Simulation summary

| compound | symmetry | method | DOS within ~0.4 eV of EF [states/eV per atom] |
|---|---|---|---|
| IrPt4 | I4/m | r²SCAN | 1.387 |